Computed values

We ran PBEsol on neutral Va_Li (site 1 of 4) in MoWLi12N8 (P-4m2) (44-atom cell) and found that its net spin moment of the cell is 0.924 μB and its largest spin moment on one atom is 0.100 μB.
When a neutral Zn vacancy in smithsonite (ZnCO3) (R-3c) (40-atom cell) is calculated with PBEsol (remark: doubtful: the moment doesn't fit the electron count, so bands are partly filled on this k-mesh), the net spin moment of the cell is 1.808 μB and the largest spin moment on one atom is 0.065 μB.
When neutral Va_P in AlBNP (P-6m2) (48-atom cell) is calculated with RPBE, the net spin moment of the cell is 0.923 μB and the largest spin moment on one atom is 0.141 μB.
We ran PBEsol on Cl_O (site 2 of 2) in a sheet of MoO2Br2 (molybdenum dibromide dioxide) (25% Cl) and found that its net spin moment of the cell is 1 μB and its largest spin moment on one atom is 0.253 μB.
We ran PBEsol on neutral Va_P (site 1 of 3) in ordered In0.6Al0.4P (Imm2) (30-atom cell) (remark: doubtful: the moment doesn't fit the electron count, so bands are partly filled on this k-mesh) and found that its net spin moment of the cell is 0.885 μB and its largest spin moment on one atom is 0.079 μB.
When Fe substituting for W in NbWCo4 (F-43m) (1 in 4) is calculated with PBEsol (remark: doubtful), the net spin moment of the cell is 10.59 μB.
When neutral Va_Ge (site 6 of 9) in ordered Ge0.75Si0.25 (P3m1) (48-atom cell) is calculated with r2SCAN (remark: doubtful), the net spin moment of the cell is 0.223 μB and the largest spin moment on one atom is 0.065 μB.
We ran LDA on neutral W_Se in WSSe (P-6m2) (24-atom cell) (remark: doubtful) and found that its net spin moment of the cell is 0.103 μB and its largest spin moment on one atom is 0.058 μB.
We ran PBEsol on neutral Va_Zn (site 2 of 3) in ordered Mg0.5Zn0.5O (Cm) (36-atom cell) and found that its net spin moment of the cell is 2 μB and its largest spin moment on one atom is 0.262 μB.
We ran HSE06 on Hf substituting for Nb (site 3 of 3) in TaNb5N6 (Pmm2) (10% Hf) (remark: doubtful) and found that its net spin moment of the cell is 0.000 μB and its largest spin moment on one atom is 0.000 μB.
When neutral Va_Ga in LiGaS2 (lithium thiogallate) (R3m) (28-atom cell) is calculated with PBE+D3 (remark: doubtful: the moment doesn't fit the electron count, so bands are partly filled on this k-mesh), the net spin moment of the cell is 1.234 μB and the largest spin moment on one atom is 1.066 μB.
We ran PBE on neutral Va_Zr in rutile-type zirconia (24-atom cell) and found that its net spin moment of the cell is 3.999 μB and its largest spin moment on one atom is 0.611 μB.
When a neutral Sc vacancy in ScCl3 (R-3) (under +1.5% of biaxial strain in the (0001) plane, 32-atom cell) is calculated with optB86b-vdW, the net spin moment of the cell is 3.001 μB and the largest spin moment on one atom is 0.381 μB.
When a neutral Al-on-Co antisite in Co4Al3Fe (Im-3m) (32-atom cell) is calculated with PBE, the net spin moment of the cell is 20 μB and the largest spin moment on one atom is 2.638 μB.
When neutral Va_P (site 2 of 6) in ordered AlP0.75As0.25 (R3m) (48-atom cell) is calculated with PBEsol (remark: doubtful), the net spin moment of the cell is 0.334 μB and the largest spin moment on one atom is 0.027 μB.
When Zn_In (site 2 of 3) in ordered In0.5Al0.5N (P3m1) (11.1% Zn) is calculated with HSE06 (remark: doubtful), the net spin moment of the cell is 0.111 μB and the largest spin moment on one atom is 0.021 μB.
We ran PBE on a vanadium substitutional on Ti (10-fold site) in Pt2Ti2GeSi (R3m) (under -0.8% of biaxial strain in the (0001) plane ({111} on the underlying cubic axes), 1 in 8) and found that its net spin moment of the cell is 1 μB and its largest spin moment on one atom is 1.105 μB.
When neutral Ga_i in Al2GaInN4 (Cm) (32-atom cell) is calculated with optB88-vdW (remark: doubtful: the moment doesn't fit the electron count, so bands are partly filled on this k-mesh), the net spin moment of the cell is 0.886 μB and the largest spin moment on one atom is 0.154 μB.
When neutral Va_N (site 2 of 3) in ordered Al0.8Ga0.2N (R-3m) (40-atom cell) is calculated with PBEsol (remark: doubtful), the net spin moment of the cell is 0.309 μB and the largest spin moment on one atom is 0.011 μB.
We ran r2SCAN on neutral Cu_i in ordered Sc0.5Al0.5N (P3m1) (36-atom cell) (remark: doubtful) and found that its net spin moment of the cell is 1 μB.
We ran PBEsol on Si_B (next to 5 B and 1 C) in rhombohedral boron carbide (2.08% Si) (remark: doubtful: the moment doesn't fit the electron count, so bands are partly filled on this k-mesh) and found that its net spin moment of the cell is 0.849 μB and its largest spin moment on one atom is 0.122 μB.
When Bi_S (site 1 of 6) in Mo3WS6Se2 (Pm) (8.33% Bi) is calculated with PBE (remark: doubtful: the moment doesn't fit the electron count, so bands are partly filled on this k-mesh), the net spin moment of the cell is 0.762 μB and the largest spin moment on one atom is 0.190 μB.
We ran PBEsol on neutral H_i in ordered Ge0.5Si0.5C (P3m1) (36-atom cell) and found that its net spin moment of the cell is 1 μB and its largest spin moment on one atom is 0.055 μB.
We ran PBE on a neutral Co-on-Cl antisite in a sheet of CoCl2 (36-atom cell) and found that its net spin moment of the cell is 36 μB and its largest spin moment on one atom is 2.498 μB.
When W_Nb in V3NbO8 (C2/m) (1 in 4) is calculated with HSEsol, the net spin moment of the cell is 17 μB and the largest spin moment on one atom is 1.344 μB.
When Cl substituting for S (site 4 of 8) in Cd3Zn5S8 (P3m1) (4.17% Cl) is calculated with LDA (remark: doubtful), the net spin moment of the cell is 0.454 μB and the largest spin moment on one atom is 0.095 μB.
We ran mBJ on B_Ge (6-fold site) in ordered Ge1.5Si1.5N4 (Imm2) (1 in 6) and found that its net spin moment of the cell is 1 μB and its largest spin moment on one atom is 0.250 μB.
When Pb_Na in NaMnO2 (sodium manganese dioxide) (P2/c) (1 in 8) is calculated with PBEsol+U (remark: doubtful: the moment doesn't fit the electron count, so bands are partly filled on this k-mesh), the net spin moment of the cell is 0.605 μB and the largest spin moment on one atom is 4.033 μB.
When S_N (site 5 of 8) in GeSi2N4 (Pm) (1 in 16) is calculated with LDA (remark: doubtful: the moment doesn't fit the electron count, so bands are partly filled on this k-mesh), the net spin moment of the cell is 0.578 μB and the largest spin moment on one atom is 0.133 μB.
We ran PBEsol on Cu_Zn in Zn2CdO3 (Imm2) (1 in 10) and found that its net spin moment of the cell is 1.074 μB and its largest spin moment on one atom is 0.568 μB.
When N_O in scheelite-type zirconium silicate (12.5% N) is calculated with PBEsol, the net spin moment of the cell is 1 μB and the largest spin moment on one atom is 0.488 μB.
We ran r2SCAN on neutral Va_Mg in ordered Mg0.5Cd0.5S (P3m1) (36-atom cell) and found that its net spin moment of the cell is 2 μB and its largest spin moment on one atom is 0.254 μB.